Simulation summary

With DFT (LDA), we obtain for a thin (001)-oriented layer of titanium silicide TiSi (≈10 Å thick, Si → C substitution at the outermost Si sites) a work function of 3.44 eV.

Calculations on LiAlS2 (I-42d) with DFT (r2SCAN) yield a computed band gap Eg of 4.05 eV.

With WC, we obtain for the (110) surface of chalcopyrite MgSiAs2 (I-42d) (10.5 Å film) (remark: doubtful: it includes the strain energy of another functional's geometry) a surface energy γ of 0.74 J m⁻².

Calculations on tetragonal Nb2Ti2CN3 (I4/mmm, No. 139) with DFT (PBEsol) (remark: doubtful: it includes the strain energy of another functional's geometry) yield an alloy formation enthalpy from the P4/mmm parent compounds TiNbN2 and TiNbC2 of -28.67 meV per atom.